Calculated properties

When Ca1 Ga1 in Cmcm, #63 is calculated with r²SCAN+rVV10, the ΔE$_f$ is -0.54 eV per atom.